ωB97M-V/SMD//B3LYP-D4 gives the breaking of the Si-N bond by F⁻(aq) in silicon nitride modeled as the cluster Si(NH2)3-NH2 (6 additional explicit water molecules, 1 M etchant, associative mechanism) (remark: this method missed its lab check) an electronic energy of the pre-reaction complex with respect to the separated reactants of -45.4 kJ/mol, a TS1 electronic energy relative to the free reactants (Si-F bond forms) of -21.7 kJ/mol, an electronic energy of formation of the first intermediate (adduct) from the isolated reactants of -34.4 kJ/mol, an electronic energy change from the isolated reactants to transition state 2 (hydrogen transfer) of -21.5 kJ/mol, an INT2 (adduct) electronic energy relative to infinitely separated reactants of -48.2 kJ/mol and an electronic energy of TS3 (Si-N bond cleavage) relative to the separated reactants of -14.1 kJ/mol.
ωB97M-V/SMD//B3LYP-D4 gives aqueous HF cleaving the Si-O bond of Si(C(CH3)3)(OH)2-OSiH3 (low-k film or silane monolayer, cluster model) (3 additional explicit water molecules, 1 M etchant, associative mechanism) (remark: this method missed its lab check) an electronic energy of the pre-reaction complex with respect to the separated reactants of -36.0 kJ/mol, an electronic energy of the first transition state (Si–F bond formation with hydrogen transfer) with respect to the isolated reactants of 11.5 kJ/mol, an electronic energy of formation of the first intermediate (adduct) from the isolated reactants of -1.6 kJ/mol, an electronic energy change from the isolated reactants to transition state 2 (hydrogen transfer) of -0.8 kJ/mol, an INT2 (adduct) electronic energy relative to infinitely separated reactants of -10.5 kJ/mol and an electronic energy of TS3 (Si-O bond cleavage) relative to the separated reactants of -9.0 kJ/mol.